DFT results

According to the study of a molecule's splitting in DFT (r2SCAN, on a path from the gas that only a learned potential relaxed), Ti3SnC2 MAX phase(0001) surface (remark: on the Ti side of (0001)) has a r2SCAN activation energy for H2O dissociation from the gas phase of 0.00 eV.

At the r2SCAN meta-GGA level, V36C24N (space group Pmm2) (no spin) shows a heat of formation of -0.55 eV per atom.

According to r2SCAN+D4, Pt3GeC32S16F48 (space group P-1) has a net spin moment of 0.00 μB/atom.

According to r2SCAN meta-GGA, dilute-limit Au incorporation in Hf3SiC (space group Cmcm) has a solution energy of Au of -0.41 eV, a ΔH_sol(Au) at saturation of 0.31 eV and a relaxation volume of the Au solute of 5.6 Å³.

At the r2SCAN+rVV10, harmonic level, HgInAsSe (space group R3m) shows a r2SCAN wavenumber of the lowest Γ-point optical phonon (negative when imaginary) of 24 1/cm, a highest q = 0 phonon frequency from the analytic part of the r2SCAN dynamical matrix of 221 1/cm, a lowest cell-doubling phonon frequency (r2SCAN, negative if imaginary) of 17 1/cm, a phonon ω_min (r2SCAN, negative if imaginary, else 0) of 0 1/cm, an upper limit of the r2SCAN phonon spectrum of 229 1/cm and a r2SCAN phonon frequency averaged over all modes of 124 1/cm.

At the r2SCAN+rVV10 level, Cs2NaRhF6 (space group Fm-3m) shows a net spin moment of 0.00 μB/atom.

At the r2SCAN meta-GGA level, Co3Si (space group P63/mmc) shows a V/N of 10.6 Å³/atom.

According to r2SCAN meta-GGA, the (10-10) surface of Nb5S8 (space group P63/mmc) has an E_vac − EF of 4.02 eV.

At the r2SCAN meta-GGA level, CaHfSb2 (space group R-3m) shows a V/N of 28.0 Å³/atom.

According to r2SCAN meta-GGA, Ba2Y2Zn8O13 (space group Cm) has a calculated Eg^dir of 2.08 eV.

At the r2SCAN meta-GGA level, La2Pt4In3 (space group Cmce) shows a net spin moment of 0.00 μB/atom.

At the r2SCAN meta-GGA level, Pd5Si (space group C2/m) shows a heat of formation of -0.41 eV per atom.

At the r2SCAN meta-GGA level, HfZr3O8 (space group P-1) shows a shear modulus of 95 GPa and an elastic modulus (E) of 244 GPa.

According to r2SCAN+rVV10, the (001) surface of Sc3MgIn (space group Cmcm) has an E_vac − EF of 3.71 eV.

According to r2SCAN+rVV10, the (211) surface of UFeB4 (space group Pbam) has an E_vac − EF of 3.73 eV.

According to G0W0@r2SCAN (with r2SCAN's spin-orbit coupling added), SiBr2Cl (space group C2/m) has a calculated direct QP gap (G₀W₀+SOC) of 7.23 eV and a calculated energy difference between the lowest direct and fundamental quasiparticle gaps (G₀W₀ including spin–orbit coupling) of 0.00 eV.

According to the study of a defect (r2SCAN+rVV10, against HSE06's band edges), Sn at the As position in hatchite (TlAgPbAs2S5) has a defect formation enthalpy at mid-gap EF under the growth conditions most favourable to the defect of 0.72 eV.

According to r2SCAN meta-GGA, L11 PdPt (remark: the magnetic order is undecided) has a highest magnetic moment on any atom of 0.25 μ_B, a spontaneous magnetization of 0.17 T, an abs(P(EF)) of 23 % and a lowest energy among non-FM spin configurations, referenced to FM of 0.0 meV per magnetic atom.

According to r2SCAN meta-GGA, BiAlTeO6(0001) surface (space group P312) has an ionization potential of 5.51 eV.

At the r2SCAN meta-GGA level, Zn8Ge4Si4AsP15(2 -1 0) surface (space group P1) shows a surface energy γ of 0.92 J/m2.

At the r2SCAN meta-GGA level, the (121) surface of orthorhombic LaGaO3 (space group Pnma) shows an ionization potential of 6.40 eV.

At the RPA on RPBE's orbitals, for r2SCAN's lowest face level, MgHg2 (space group I4/mmm) shows an E_surf (RPA) of 0.53 J/m2.

At the r2SCAN+rVV10 level, Ca3Se2Cl2 (space group R-3m) shows a V/N of 26.3 Å³/atom.

At the r2SCAN+rVV10 level, BeSiSb2 (space group I-42d) shows a heat of formation of 0.04 eV per atom.

At the r2SCAN meta-GGA level, AgZnGaTe3 (space group C2221) shows a heat of formation of -0.41 eV per atom.

According to r2SCAN meta-GGA, LaIr3 (space group R-3m) has a net spin moment of 0.00 μB/atom.

At the HSE06 with spin-orbit coupling where it matters, averaged at 300 K, over all directions level, CaY2O4 (space group Pnma) (carriers: both) shows an average hole effective mass (HSE06) of 2.98 mₑ.

According to r2SCAN+rVV10, LiGaS2 (space group Pna21) has a DOS effective mass of electrons mde of 0.45 mₑ, a valence-band DOS effective mass of 1.37 mₑ, a smallest vertical gap to the next band up among states near the conduction band edge of 0.36 eV, a lightest principal electron mass of 0.38 mₑ, an electron effective mass in the heaviest direction of 0.62 mₑ and an energy separation between the CBM and the opposite-spin conduction band edge of 0.00 eV.

According to HSE06 hybrid DFT, Sc2Cl3 (space group C2/m) has a calculated energy band gap of 1.06 eV.

At the an optimally tuned hybrid (PBE-based) level, CsBiF6 (space group R-3) shows an optimally tuned αSR of 36.7 % and a spread Ω of the Wannier function used in the optimal tuning of 1.58 Å².

At the r2SCAN+rVV10 level, the (001) surface of In4BiTe2 (space group I41/amd) shows a surface energy γ of 0.38 J/m2.

According to r2SCAN meta-GGA, FeCo3Al2(1 1 0) surface (space group P4/mmm) has an E_vac − EF of 4.91 eV.